{"formula": "Ta5SnCuAg5Cs12Te20Se4", "sg": "F222", "xc": "r2SCAN+rVV10", "formation energy [eV/atom]": -0.80}